Calculated properties

ordered Cd$_{0.75}$Zn$_{0.25}$Se (P3m1), (11$\bar{2}$0) surface plane, 6.3 Å film; HSE06@PBE; EA: 3.74 eV
BP, sheet; DFT-LDA; EA: 4.60 eV
Na3As-type rubidium antimonide, (0001) surface plane, 22.3 Å film; HSE06@PBE; EA: 1.76 eV [observed: Rb3Sb (cubic): electron affinity = 1.2 eV (p-type photocathode)]
Pb5SSe2Te2 (R3m), (11-20) surface, 4.4 Å film; PW91; EA: 3.22 eV
magnesium oxide, film, in (110) orientation,, about 10 Å thick, with Zn for the outermost Mg; DFT (r2SCAN); EA: 4.16 eV
hexagonal WO3 (P6/mmm), (11-20) surface, 8.7 Å film; DFT (PBEsol); EA: 6.27 eV [observed: WO3 (P21/c): electron affinity = 6.4 eV]
HfSnS$_{4}$, film, in (110) orientation,, about 8 Å thick ({100} on the underlying cubic axes), with Te for the outermost S; DFT (PBEsol); EA: 5.30 eV
Sn2CGe (R3m), (11-20) surface, 3.9 Å film; DFT (PBEsol); EA: 4.09 eV
CsCdBr3 (P63/mmc), (10-10) surface, 6.6 Å film; DFT (PBEsol); EA: 2.48 eV
ordered LiTa$_{0.5}$Nb$_{0.5}$O$_{3}$ (R$\bar{3}$), (11$\bar{2}$0) surface plane, 10.3 Å film; DFT (PBE); EA: 3.92 eV
Bi4Te5S, sheet; PBE+rVV10L (remark: doubtful); EA: 4.48 eV
scheelite-type lead tungstate (I4$_{1}$/a), (001) surface plane, 12.3 Å film; DFT (PBE); EA: 3.97 eV
CdSnO3, (0001) film, about 15 Å thick (on the ordered crystal's own axes); PBE+D3; EA: 4.61 eV
AlGaAs2 (Cm), (010) surface, 9.9 Å film; PBE+D3(BJ); EA: 3.72 eV
corundum-type indium oxide, (0001) surface plane, 7.3 Å film; DFT (PBEsol); EA: 5.17 eV [observed: In2O3 (Ia-3): electron affinity = 4.5 eV]
boron nitride, Ge replacing B (Ge$_{B}$) in a sheet, 1 in 16; r2SCAN+rVV10 (remark: doubtful); EA: 3.76 eV
AlNbAs$_{2}$Br$_{2}$ (Pm), two-dimensional structure, 1 layer; PBE+D3(BJ) (remark: doubtful); EA: 4.86 eV
Pb$_{2}$OFCl (Cmme), (110) surface plane, 8.0 Å film; DFT (PBEsol); EA: 3.08 eV
TiPtSe2STe, sheet; DFT (r2SCAN) (remark: doubtful); EA: 4.62 eV
ordered SnS$_{1.5}$Se$_{0.5}$ (Cm), two-dimensional structure, 1 layer; PBE+D3(BJ) (remark: doubtful); EA: 5.13 eV
rhombohedral antimony triiodide (R$\bar{3}$), two-dimensional structure, 2 layers; r2SCAN+D3(BJ); EA: 3.88 eV
KNa2AsO4 (I-42m), (100) surface, 5.7 Å film; DFT (r2SCAN); EA: 2.19 eV
Ruddlesden-Popper Ba2SnO4 (I4/mmm), (001) surface, 19.8 Å film; revTPSS; EA: 0.90 eV
tin monosulfide (Pnma), (010) surface plane, 8.1 Å film; DFT (PBEsol); EA: 4.06 eV [observed: SnS (Pnma): electron affinity = 3.65 eV (single crystal, 300 K, XPS and IPES)]